Computed values

[HSE06] GeAs2O7 (space group P63/m): ΔHf = -1.35 eV per atom
[PBEsol] titanium tantalum silicide Ti3Ta3Si4 (space group #38): ΔHf = -0.79 eV per atom